Computed values

| compound | symmetry | system | theory | remark | result |
|---|---|---|---|---|---|
| a-InGaZnO₄ cooled at a rate of 3 × 10¹² K/s | - | O atom (neighbours Ga at 1.84 Å (which has 4 O), Ga at 1.86 Å (4 O), In at 2.18 Å (5 O)), undefected host, quenched structure no. 3, broadening width 1 eV, energies corrected to reproduce the experimental peak in ZnO | r²SCAN with half a core hole | not checked against measurements; a learned potential made the glass | σ_peak of the O K-edge absorption (single peak) 1.20 Mb |
| reaction Mo(CO)6* → Mo(CO)5* + CO* on Si-terminated tetragonal MoSi2(112) precovered with 2.4 Cl per nm² | - | 1.65 nm² surface supercell | harmonic transition-state theory on RPBE//rev-vdW-DF2 | - | log10 of the reverse rate coefficient in s⁻¹ per surface site at 300 °C, for unit coverages of the reacting species -1.8; log10(reaction probability per collision from the gas) at 300 °C, site blocking by the layer ignored -24.9 |
| bare NiAl(110) | - | Cl atom (in Cl4W; bonded to W, and to Al of the surface; one of 4 alike) of reacted WCl6 (split into Cl4W (on Al and Ni) and 2 × Cl (on Al and Ni)), coverage 1.08 per nm² | r²SCAN ΔSCF on r²SCAN+rVV10 geometries | its lab check passed, but had no case like this; other products may be lower | Cl 2p3/2 binding energy (referenced to the Fermi level, calibrated to one measured line) 198.79 eV |
| gas-phase reaction Mo(OMe)5 → Mo(OMe)4 + OMe | - | - | a collision-limit estimate on PBE0-D3(BJ) | not checked against measurements; a ground state's spin is unsure | upper bound on log10(k∞/s⁻¹) at 200 °C -14.6; upper bound on log10(k∞/s⁻¹) at 300 °C -9.0; upper bound on log10(k∞/s⁻¹) at 400 °C -5.0 |
| an extra Ca atom in hydrogenated amorphous silicon carbonitride (SiCN:H) with 39% H | - | charge +2, Fermi level at mid-gap, mean over cells' lowest sites | PBEsol on r²SCAN geometries | not checked against measurements; the glass is a bond-switching model; the glass settled further in some cells | incorporation energy with respect to bulk Ca 0.08 eV; solution energy with a gas-phase Ca atom as reference -2.03 eV |
| AlN(0001) with 3/4 ML NH₂ and 1/4 ML NH₃ on the top-layer Al atoms | - | reaction Ru(chd)(CO)3 → Ru(chd)(CO)2* + CO (Ru(chd)(CO)3 = tricarbonyl(1,3-cyclohexadiene)ruthenium), 1.00 nm² surface unit cell, gas-phase pressure of 10 Pa | transition-state theory on rev-vdW-DF2//r²SCAN+rVV10 | this method missed its lab check on sticking probabilities; the polar slab has an unscreened field | log₁₀ of the net reaction rate per surface site (s⁻¹) at 150 °C, side reactions ignored -20.4; log₁₀ of the net reaction rate per surface site (s⁻¹) at 250 °C, side reactions ignored -16.5; log₁₀ of the net reaction rate per surface site (s⁻¹) at 350 °C, side reactions ignored -13.9; log₁₀ of the net reaction rate per surface site (s⁻¹) at 450 °C, side reactions ignored -12.0 |
| bare TiN(100) surface | - | reaction [C2H3O2]* + MoOF4 → F* + [C2H3O2]MoOF3* at a full inhibitor layer of acetic acid (bound by AcOH → C2H3O2* + ½ H2; 5.6 per nm²), 1.78 nm² surface unit cell | optB88-vdW//r²SCAN+rVV10 | not checked against measurements | transition-state energy relative to the separated reactants -0.61 eV; final-state energy with products adsorbed, relative to reactants at infinite separation -1.16 eV |
| H(ads) on Ir(111) predosed with I to 6.8 atoms per nm² | - | 1.03 nm² surface supercell | rev-vdW-DF2 | this method missed its lab check on clean surfaces | formation energy relative to H₂(g) -0.02 eV; adsorption energy difference from the bare surface (positive if weaker) 0.49 eV |
| NH2 adsorbed on GaN(0001), with NH2 on three in four of the top Ga atoms and NH3 on the rest | - | molecularly adsorbed at 0.95 per nm² | ωB97M-V//r²SCAN+rVV10 | not checked against measurements; the slab has an unscreened polarization field | electronic adsorption energy ΔE_ads, exothermic negative -0.21 eV |
| gaseous SiF2I2 | - | name: difluorodiiodosilane | ωB97M-V//ωB97X-D3(BJ) | - | vertical ionization energy 10.02 eV; adiabatic ionization energy (AIE) 9.82 eV |
| W2C | P-31m | H trapped at a vacancy of W, H next to 3 W and 1 C | DFT-r2SCAN | rough, from a coarse k-mesh | trace of the relaxation volume tensor -2.9 Å^3 |
| reaction Rh(Me-amd)(CO)2(g) → Rh(s) + 11/4 C(s) + CO2(g) + N2(g) + 9/4 CH4(g) | - | Me-amd: N,N'-dimethylacetamidinate | rev-vdW-DF2 | this method missed its lab check, putting depositions too far uphill | ΔE_elec of reaction -2.78 eV; reaction free energy at 200 °C with each gas at 1 bar -4.74 eV; reaction free energy at 300 °C with each gas at 1 bar -5.10 eV; reaction free energy at 400 °C with each gas at 1 bar -5.45 eV |
| Si(001)-(2×1):H surface with SB steps of the nonrebonded type, bare only at the reaction site | - | reaction SiCl4(g) → SiCl3* + Cl* (dissociative adsorption) at two neighbouring atoms of a step's edge (bare Si and bare Si), surface cell area 4.73 nm² | r²SCAN+rVV10 | this method missed its lab check on barriers; a spin crossing wasn't calculated | activation barrier from the adsorbed state 0.96 eV; transition-state energy relative to the separated reactants 0.59 eV; activation energy of the reverse reaction 2.75 eV; overall kinetic barrier (largest cumulative energy climb between any state and a later one) 0.96 eV |
| the reactant complex of the gas-phase abstraction Ir(EtCp)(chd) + H → Ir(cyclo[C(CH2CH2)CHCHCHCH])(chd) + H2 | - | doublet; chd: 1,3-cyclohexadiene | ωB97M-V//ωB97X-D3(BJ) | not checked against measurements | H_rel (298 K, separated reactants as zero) 0.9 kJ/mol |
| gas-phase dissociative ionization e⁻ + InHEt2 → InHEt⁺ + C2H5 + 2 e⁻ | - | - | B2GP-PLYP-D3(BJ)//ωB97X-D3(BJ) | not checked against measurements | thermochemical threshold E_th(0 K) 8.50 eV |
| wz-Al₀.₆₇Sc₀.₃₃N with a cation-site Lu concentration of 16.7% | - | cell and ions relaxed to zero stress, single Al₂₄Sc₁₆Lu₈N₄₈ SQS cell | DFT-r2SCAN | the same calculation in r2SCAN+rVV10 missed its lab check | optical dielectric constant normal to the c-axis 5.31; high-frequency relative permittivity ε_∞ along c 5.57 |
| pristine Lu-terminated (010) surface of CrB-type LuSi | - | cleaved so that the top layer lies 0.63 Å above the next layer, (Si), 1×1 cell | PBEsol + Boltzmann transport | the same calculation in r2SCAN missed its lab check on pure metals | drift-momentum loss fraction 1 − p on electron scattering (specular = 0) 0.067; excess resistivity × film thickness per surface, thick-film limit, mean over current directions 2.60 μΩ cm nm; one surface's contribution to (ρ − ρ_0)d in a thick film with current along [001] 1.27 μΩ cm nm; one surface's contribution to (ρ − ρ_0)d in a thick film with current along [100] 3.94 μΩ cm nm; fraction of drift momentum lost in electron scattering, 1 - p, before relaxation (0 if specular) 0.062; Δρ·d per surface, thick-film limit, p = 0 39.06 μΩ cm nm |
| beta-Si3N4 | P63/m | Au on Si's site, charge -3, Au relaxed off the site, no free-carrier scattering, averaged over directions | r²SCAN + T-matrix and Boltzmann transport | this method missed its lab check on dopants that give free carriers; the defect's scattering is probably a little low; this method makes the pure crystal's conductivity far too high; a defect's relative effect may be much too large | critical defect concentration for a 10% drop in κ_L at 300 K 9.5e+17 cm⁻³; critical defect concentration for a 50% drop in κ_L at 300 K 1.5e+19 cm⁻³ |
| cubic carbon | #227 | under (110)[001] shear, all other stress components relaxed | DFT-r2SCAN | - | Cauchy shear stress τ under 19.2% shear deformation 89.3 GPa; Cauchy shear stress τ under 20.1% shear deformation 87.8 GPa |
| non-crystalline In–Ga–Zn oxide with [In]:[Ga]:[Zn] = 2:2:1 | - | In atom (bonded to 6 O at 2.12 to 2.33 Å), no defects, quench #2 | r²SCAN with semicore states | such values missed their lab check, which had only other elements; a learned potential made the glass; the sign means little, as η is near 1 | ¹¹⁵In NMR quadrupolar coupling parameter C_Q 152 MHz |
| dissociative ionization of gas-phase POF₂ by electron impact to give PF₂⁺ + O + 2e⁻ | - | - | PBE0-D3(BJ)//ωB97X-D3(BJ) | not checked against measurements | thermochemical threshold E_th(0 K) 14.08 eV |
| alpha-Al2O3 | R-3c | N on O's site next to N on O's site, charge +1, spin 1/2, about C1 symmetry, nucleus: Al with 5 O at 1.84 to 1.98 Å and 1 N at 2.00 Å, 2.83 Å from the atom with the most spin | r²SCAN on HSE06 geometries | the isotropic part lacks core polarization | ²⁷Al Fermi contact coupling A_iso 66.8 MHz; axial part b of the aluminum-27 hyperfine interaction (A∥ = A_iso + 2b) 6.54 MHz |
| polar orthorhombic (Pca21) ZrO2 | - | clamped to the polar phase's (001) plane at -3% biaxial strain, in its own lowest orientation | DFT (LDA) | not checked against measurements | energy relative to the polar orthorhombic Pca2_1 film -65.4 meV per formula unit |
| charge-compensated Pb-doped tetragonal HfO₂ (P42/nmc) with Pb on 9.38% of cation sites and vacancies on 4.69% of O sites | - | cell and ions relaxed to zero stress, single Hf₂₉Pb₃O₆₁ SQS cell | r²SCAN+rVV10 | the tetragonal cell is distorted, and is tetragonal only on average | average Born effective charge of Pb 3.45 e; average Born effective charge of Hf 5.24 e; average Born effective charge of O -2.66 e |